[LDA] C40 CrSi2, palladium dopant on a silicon site (Pd_{Si}), 1 in 18: computed widest gap in the density of states around EF = 0.224 eV, computed gap between the highest occupied and lowest unoccupied levels = 0.000 eV; vs lab value: undoped CrSi2 (C40, P6222): band gap = 0.35 eV (thermal gap, resistivity and Hall effect)
[PBEsol] rhombohedral Ba3NiO4 in R-3c, copper dopant on a nickel site (Cu_{Ni}), 1 in 4 (remark: doubtful: the run may have ended in a false, metastable or unconverged electronic or spin state): computed widest gap in the density of states around EF = 1.027 eV, computed gap between the highest occupied and lowest unoccupied levels = 0.000 eV
[HSE06] hexagonal CdS: computed widest gap in the density of states around EF = 2.181 eV, computed gap between the highest occupied and lowest unoccupied levels = 2.181 eV; vs lab value: band gap = 2.42 eV (wurtzite, at Γ)
[DD-r2SCANH] orthorhombic Fr4AuBr3 in Cmmm: computed widest gap in the density of states around EF = 4.974 eV, computed gap between the highest occupied and lowest unoccupied levels = 4.974 eV